Computed values

The reaction Ru(PhEt)(Et-chd) → Ru(PhEt)* + Et-chd* (Ru(PhEt)(Et-chd) = (1-ethyl-1,4-cyclohexadiene)(ethylbenzene)ruthenium) at a full inhibitor layer of pyridine (bound by pyridine → C5H4N* + ½ H2; 4.7 per nm²) on pristine Cu(111) (A = 1.48 nm², P = 10 Pa) was studied in transition-state theory on r²SCAN+rVV10 (remark: not checked against measurements; a surface atom is drawn up, over an unknown barrier; from a constrained structure, not a true saddle; its electronic state is in doubt; the final products' energy is unknown; with estimated vibrations), where its log10 of the net turnover frequency in s⁻¹ at 150 °C, neglecting competing reactions equals -40.7, its log10 of the net turnover frequency in s⁻¹ at 250 °C, neglecting competing reactions equals -32.8 and its log10 of the net turnover frequency in s⁻¹ at 350 °C, neglecting competing reactions equals -27.4.
Within transition-state theory on optB88-vdW//r²SCAN+rVV10, the reaction O-H* + MoCl5 → O-MoCl4* + HCl at a full inhibitor layer of acetic acid (bound by AcOH + OH* → C2H3O2* + H2O; 3.4 per nm²), less one molecule per cell, on amorphous WO3 with an OH density of 4.1 nm⁻², as a model of native W oxide (A = 1.46 nm², P = 10 Pa) (remark: not checked against measurements; a product has no bond to the surface, and might desorb; an unconfirmed saddle; may be too low, as electrons probably enter the slab's coarsely sampled conduction band; one patch of a glass that a learned potential made; with estimated vibrations) is found to have a log10 of the net turnover frequency in s⁻¹ at 250 °C, neglecting competing reactions of -2.8, a log10 of the net turnover frequency in s⁻¹ at 400 °C, neglecting competing reactions of -2.3 and a log10 of the net turnover frequency in s⁻¹ at 550 °C, neglecting competing reactions of -1.9.